With r2SCAN+U, we obtain for Sr9LaNi5O20 [No. 79] a volume of 12.8 Å³/atom.

With hybrid DFT (HSE06), we obtain for NaLaAlMoO6 [No. 129] a volume of 11.3 Å³/atom.

With r2SCAN+rVV10, we obtain for ordered GeSe0.5S0.5 [No. 11] a volume of 22.4 Å³/atom.

With r2SCAN+U, we obtain for VMoO3 [No. 148] a volume of 11.0 Å³/atom.